Crystal	Case	Theory	Remark	Result
bare Rh(111)	band of the antisymmetric C-H stretch of CH3 bonded to Al (2 modes per cell) at the reacting site before the step Cl* + AlMe2* → AlMe2Cl (earlier: AlMe2Cl monomer dissociates at its bond to Cl), 1.0 nm² cell	rev-vdW-DF2	-	mean length of the stretching bonds 1.102 Å
α-cristobalite SiO2(101) with 4.9 single silanols per nm²	band of the O-H stretch of OH bonded to Si (one mode per cell) at the reacting site after the step O-HfCl3* + H → O-HfCl2* + HCl (earlier: HfCl4 binds at O-H and loses Cl as HCl), 1.6 nm² cell	r2SCAN+rVV10	the product may have lower forms	mean length of the stretching bonds 0.961 Å; Cartesian force constant between the bond's two atoms (along the bond) 50.0 eV/Å²
Si$_{0.5}$Ge$_{0.5}$(100), with OH on each dimer's Si and H on its Ge, on alternate sides of the row	band of the O-H stretch of hydrogen-bonded OH bonded to Si (2 modes per cell) at the reacting site after the step O-H* + MoO2Cl2 → O-MoO2Cl* + HCl, 1.2 nm² cell	PBEsol	one random arrangement of the alloy; the product may have lower forms	mean length of the stretching bonds 0.982 Å
bare molybdenum (110) substrate	band of the symmetric C-H stretch of CH3 bonded to O (one mode per cell) at the reacting site before the step OMe* → H2C=O* + H* (earlier: OMe is adsorbed alone), 1.1 nm² cell	r2SCAN+rVV10	-	mean length of the stretching bonds 1.093 Å; Cartesian force constant between the bond's two atoms (along the bond) 30.0 eV/Å²